Calculated properties

With DFT (PBEsol), we obtain for the band of the Si-H stretch of SiH bonded to Ge and two Si (one mode per cell) at the reacting site before the step SiH4(g) → SiH3* + H* (at two bonded surface atoms (bare Ge and bare Ge)) on otherwise H-covered Si(110) (1.3 nm² cell) (remark: not checked against measurements; rough, from few k-points) a sum of the two in-plane components of the infrared intensity per cell of 60 km/mol.
Calculations on the band of the O-H stretch of hydrogen-bonded OH bonded to Si (the higher in wavenumber of 2 such; one mode per cell) at the reacting site after the step Hf-O-H* + SiCl4 → Hf-O-SiCl3* + HCl (earlier: HfCl4 binds at O-H and loses Cl as HCl, then H2O replaces the grafted group's Cl with OH, releasing HCl (three times)) on alpha-cristobalite SiO2 (101) surface carrying 4.9 × 10¹⁴ single silanols/cm² (cell covering 1.6 square nanometres) with DFT (PBEsol) (remark: not checked against measurements; a dipole slope is far from the other methods'; the product may have lower forms; rough, from few k-points) yield a sum of the two in-plane components of the infrared intensity per cell of 740 km/mol.